Calculated properties

With r2SCAN+rVV10 on rev-vdW-DF2 geometries, we obtain for an ordered monolayer of the alcohol C8H18O (R-OH → RO* + H*, R = octyl, H* on a surface anion) on clean rutile TiO₂ (110) surface (grafting density 5.23 molecules/nm², 2 per simulation cell) (remark: not checked against measurements; sensitive to the slab's thickness; protons moved, so the layer isn't quite the equation's product) a reaction energy per molecule (from the uncoated surface and the gas, negative if favourable) of -1.56 eV.